DFT results

PbGe (P3m1) | r2SCAN | minimum optical phonon frequency ω_min at the Γ point (imaginary modes negative): 22.70 cm^-1
MgLa2 (P4/mmm) | r2SCAN | average DOS within approximately ±0.4 eV of the Fermi level: 1.196 states/eV per atom